Computed values

DFT-PBEsol gives MgSc2HfN4 (space group P2/m) a B_0 of 210 GPa.
MS0 gives ordered PbSi0.5Ge1.5 (space group P3m1) a computed energy gap of 0.00 eV.